Calculated properties

According to LDA, FInO₃Se in No. 11 has a CBM effective mass of 0.63 mₑ.
At the r2SCAN level, MoN₂Ti in No. 149 shows a room-temperature resistivity of 81.4 μΩ-cm.
According to CHGNet 0.3.0 (machine-learned potential), AuCu₄Er in No. 216 (+2.4% isotropic strain within the (001) plane) has a cell volume per atom of 15.1 A^3/atom.
According to vdW-DF-cx, InV₂ in No. 139 has an average DOS within approximately ±0.2 eV of the Fermi level of 0.711 states/eV per atom and an average band velocity magnitude at EF of 3.456 10⁵ m/s.
According to LDA, Cu2InAlSe2S2 in P1 has a cell volume per atom of 20.5 A^3/atom.
According to WC, Sr2PtAl in R3m has an E_f of -0.66 eV/atom.
At the HSE06 level, CoIrSi₂ in No. 4 shows a calculated band gap of 0.00 eV.
At the HISS level, CHf₄N₃ in No. 47 shows an average DOS within approximately ±0.2 eV of the Fermi level of 0.227 states/eV per atom.